Simulation summary

We ran RPBE on rescaled r²SCAN geometries (VASP) on Li on Ag's site at the intrinsic stacking fault on (111) in Ag (space group Fm-3m) (relative to its site in the bulk) (remark: not checked against measurements) and found that its E_site at d = 1.2 Å from the fault center (hexagonal layer) is -0.004 eV and its E_site at d = 3.6 Å from the fault center (cubic layer) is 0.000 eV.
When the ligand transfer O* + SOCl2 → O-SOCl* + Cl*, which hands Cl to a top Mg atom (originally bonded to 5 O) on bare MgO(100) (1.41 nm² cell) is calculated with HSE06-D3(BJ)//r²SCAN+rVV10 (remark: not checked against measurements; the ligand ends on another atom), the energy change from the separated reactants to the product is -1.40 eV.
When the gas-phase ion-pair dissociation e⁻ + SiH2BrI → SiH2I⁺ + Br⁻ + e⁻ is calculated with r²SCAN-D4//ωB97X-D3(BJ) (remark: not checked against measurements), the thermochemical threshold at 0 K is 8.24 eV.
We ran HSE06 on r²SCAN geometries on a Zn atom (neighbours O at 1.90, 1.91 and 2.06 Å; nearest metal Zn at 2.86 Å; 1.9 Å from the defect) at an O vacancy (charge +1; the missing O was bonded to 1 In and 2 Zn; nearest metals Zn at 1.9 Å, In at 2.0 Å, Zn at 2.9 Å, Zn at 3.3 Å and Zn at 3.4 Å) in amorphous oxide of In and Zn in the atomic ratio 1:2 (remark: not checked against measurements; a learned potential made the glass; it may ionize in a larger cell; the isotropic part lacks core polarization; this form is never the stable one in HSE06) and found that its A_iso(⁶⁷Zn) is 103 MHz, its principal ⁶⁷Zn hyperfine coupling constant of smallest magnitude is 96.0 MHz, its intermediate-magnitude ⁶⁷Zn A-tensor principal component is 100 MHz and its largest-magnitude ⁶⁷Zn A-tensor principal component is 114 MHz.
When the gas-phase reaction Si(nPr)4 → Si(nPr)3 + nPr is calculated with a collision-limit estimate on ωB97M-V//PBE0-D3(BJ) (remark: not checked against measurements), the log10 k_∞ (s⁻¹), upper bound, 200 °C is -20.7, the log10 k_∞ (s⁻¹), upper bound, 300 °C is -13.4 and the log10 k_∞ (s⁻¹), upper bound, 400 °C is -8.2.
We ran PBE0-D3(BJ) on gaseous In(tBu)3 and found that its r(In-C) between the central atom and the ligand is 2.217 Å, its central In atomic charge from intrinsic atomic orbitals is 0.81 e and its Bader charge of the central In atom is 1.16 e.
We ran r²SCAN-D4/SMD//B3LYP-D4 with 12 explicit outer waters on the reaction [Mg(H2O)6]²⁺ + C2H3O2⁻ ⇌ [Mg(C2H3O2)(H2O)5]⁺ + H2O in aqueous solution (ligand, in any protonation state: acetate) (remark: the same calculation in ωB97M-V/SMD missed its lab check; the method's mean absolute error on like measurements is 1.9 log units) and found that its common logarithm of the equilibrium binding constant at 25 °C is 2.0.
We ran ωB97M-V//r²SCAN+rVV10 on the reaction Ru(tmm)(CO)3 → Ru(tmm)(CO)2* + CO (Ru(tmm)(CO)3 = tricarbonyl(trimethylenemethane)ruthenium) at a full inhibitor layer of benzenethiol (bound by PhSH + NH2* → C6H5S* + NH3; 3.4 per nm²), less one molecule per cell, on amorphous Si3N4 with 4.3 NH2 and 4.3 NH per nm² (1.16 nm² cell) (remark: not checked against measurements; its edge-sharing tetrahedra may be unusually reactive; one patch of a glass that a learned potential made; the slab has a lower form) and found that its energy change of reaction from isolated reactants to adsorbed products is 0.74 eV and its reaction energy between isolated reactants and isolated products is 0.92 eV.
We ran RPBE//rev-vdW-DF2 on the reaction Rh(CH3C(O)CHC(CH2)O)(CO)2* → Rh(CO)2* + CH3C(O)CHC(CH2)O* on Si-terminated MnP-type RhSi(011) (axes b < a < c) (remark: only an estimate, as no saddle converged) and found that its E_a from the adsorbed reactant is 0.05 eV.
We ran r2SCAN on missing N atom near the interface of a Si3N4 film on Si(111) (4.2 Å into a-Si3N4 from interface 2, 3 Si neighbors, E_F = E_VBM(Si), N2 molecule reference) (remark: one site in one model; includes a wider rearrangement of the stack; not converged with the cell's size; not checked against measurements) and found that its E^f (q = 0) is 2.59 eV and its E^f (q = -1) is 3.98 eV.
We ran ωB97M-V without VV10//ωB97X-D3(BJ) on gaseous SnFI (name: fluoroiodotin) (remark: not checked against measurements) and found that its α_iso (static, electronic) is 11.5 Å3.
We ran r²SCAN+rVV10 on GaEt3 adsorbed on hydroxylated β-Ga2O3(010), with 5.8 terminal OH and 5.8 bridging OH per nm² (molecular adsorption, coverage 0.73 nm⁻²) (remark: not checked against measurements) and found that its E_slab+ads − E_slab − E_ads,free is -1.33 eV.
When a surface O atom (bonded to H and 2 In; level with the surface's top heavy atom; one of 3 alike) of hydroxylated bixbyite In2O3(111) surface with 3.4 bridging OH groups per nm² is calculated with HSE06 ΔSCF on r²SCAN+rVV10 geometries, the O 1s photoelectron peak position on a vacuum-referenced binding-energy scale calibrated with one experimental line is 535.34 eV and the O 1s CLS relative to the substrate component is 1.52 eV.
When charge-compensated Be-doped tetragonal ZrO2 (P42/nmc) with Be on 3.12% of cation sites and vacancies on 1.56% of O sites (0 GPa, Zr31BeO63 quasirandom supercell, single configuration) is calculated with PBEsol (remark: the same calculation in r2SCAN+rVV10 missed its lab check; the cell is held, and may deform if free), the mean static dielectric constant at fixed strain is 46.4, the smallest principal static relative permittivity, strain-clamped is 20.9, the median principal value of the static relative permittivity tensor, constant strain is 53.6 and the highest principal static k value at fixed strain is 64.8.
We ran RPBE//r²SCAN+rVV10 on the reaction NH3(g) → NH2* + H* (dissociative adsorption; NH2 goes to the Si atom and H to the C atom) at an atom of a step's edge and a top atom bonded to it (bare Si and bare C) on H-covered 4H-SiC(000-1) with bilayer steps, apart from the reacting sites (surface cell area 2.62 nm²) (remark: not checked against measurements) and found that its adsorption energy before reaction (negative if bound) is -0.72 eV and its energy change on going from the separated reactants to the product is -2.53 eV.
We ran PBEsol on about 10 Å of melt-quenched TaN sandwiched between fcc Ir(111) contacts (most stable of 3 small sampled cells, bottom-to-top order, close-packed rows aligned, the two electrodes aligned) (remark: the same calculation in r2SCAN missed its lab check; a learned potential made the glass; the film is partly ordered) and found that its minimum rigid work of separation over all cuts is 4.09 J/m^2, its relaxed work of separation at the weakest rigid cut is 3.90 J/m^2, its rigid work of separation between the lower Ir and the TaN is 6.82 J/m^2 and its W_sep (rigid), TaN to upper Ir is 6.88 J/m^2.
We ran transition-state theory on r²SCAN+rVV10 on the reaction [CH3O]* + Ru(EtCp)(dmpd) → dmpd* + [CH3O]Ru(EtCp) (Ru(EtCp)(dmpd) = (2,4-dimethylpentadienyl)(ethylcyclopentadienyl)ruthenium) at a full inhibitor layer of trimethoxy(propyl)silane (bound by Si(nPr)(OMe)3 → SiC5H13O2* + CH3O*; 1.7 per nm²) on clean TiN(100) surface (lateral cell area 1.78 nm², under 10 Pa of gas) (remark: not checked against measurements; from a constrained structure, not a true saddle; its electronic state is in doubt; with estimated vibrations) and found that its log10(ν / s⁻¹) of the reaction out of the adsorbed state at 250 °C is 13.6 and its log10[k(250 °C)/s⁻¹] for the adsorbed precursor state reacting is -34.8.
When an ordered monolayer of the phosphonic acid C12H11O3P (R-PO(OH)2 → RPO3H* + H*, R = biphenyl-4-yl, H* on a surface anion) on pristine Cu2O(111) (molecules packed at 3.23 per nm², 1 to a cell) is calculated with r²SCAN+rVV10 on rev-vdW-DF2 geometries (remark: not checked against measurements; a non-stoichiometric surface may be more stable; includes a rearrangement of the surface), the energy change per molecule on reaction of the gas with the uncoated surface (negative if energy is released) is -3.04 eV.
We ran r2SCAN on an In(100) slab (space group I4/mmm, no. 139) (body-centred tetragonal structure, 16.1 Å slab, relaxed in the 1×1 cell, cut between atomic planes 1.61 Å apart) (remark: in r2SCAN the structure is unstable, or nearly so, even before it's strained) and found that its E_vac − E_F is 3.97 eV. In experiments on In (tetragonal, In type, I4/mmm), the work function is 4.08 eV.
We ran r²SCAN+rVV10//PBE0-D3(BJ) on the gas-phase reaction CH2CHCHCHCCH → CH2CHCHCCCH + H (remark: not checked against measurements) and found that its ΔH_rxn at 298 K is 386.4 kJ mol⁻¹.
When an O atom (bonded to 2 Ga and 1 Zn; 3.28 Å from the defect) at an O vacancy (charge 0; the missing O was bonded to 1 In and 2 Ga; nearest metals In at 1.6 Å, Ga at 1.7 Å, Ga at 2.9 Å, In at 3.1 Å and Zn at 3.4 Å) in amorphous In-Ga-Zn oxide (In:Ga:Zn = 1:2:1) is calculated with LAK on r²SCAN geometries (remark: such values missed their lab check; a learned potential made the glass; includes a lasting rearrangement of the glass; the sign means little, as η is near 1), the C_Q (e²qQ/h) of ¹⁷O is 5.01 MHz.
We ran DD-PBE0 on HSE06 geometries on a La substitutional on Zr (LaZr) in monoclinic ZrO2 (charge +2, spin 3/2, about C1 symmetry, nucleus: Zr with 7 O at 2.01 to 2.35 Å, 6.66 Å from the atom with the most spin) (remark: a lower, rearranged state exists; the isotropic part lacks core polarization) and found that its b(⁹¹Zr) (axial hf coupling, A∥ = a + 2b) is -0.44 MHz.
We ran rev-vdW-DF2 on the elementary step TaHI4* + * → TaI4* + H* on Al3Ta(110) with Al termination (remark: this method puts whole depositions too far uphill) and found that its reaction energy with each species adsorbed separately is 0.18 eV.
When rutile TiO2 with 1 Ti replaced by Al and 1 by Ta in a supercell of 8 formula units (most stable arrangement found, (110)-oriented film, +2% in-plane biaxial strain, P1 symmetry, axes of the ideal rutile cell, a ≤ b) is calculated with LDA (remark: the same calculation in r2SCAN+rVV10 missed its lab check; for one orientation of the dopants; the cell is polar, so this may be a frozen ferroelectric's response; r2SCAN+rVV10 missed a lab check of how strain shifts anatase's soft mode; undoped rutile TiO2 comes out much too soft), the frequency of the soft mode polarized along a is 35 cm⁻¹, the b-axis soft-mode frequency is 35 cm⁻¹, the soft TO mode frequency for E ∥ c is 74 cm⁻¹, the ratio of the soft-mode dielectric strength to the ionic permittivity along a is 0.14, the Δε_soft/ε_ion along b is 0.62 and the soft-mode fraction of the ionic dielectric constant along c is 0.51.